DFT results

crystal, symmetry, method, nearest neighbours (Sc–Te) [Å]
scandium(III) telluride (Sc2Te3), C2/m, r²SCAN+rVV10, 2.90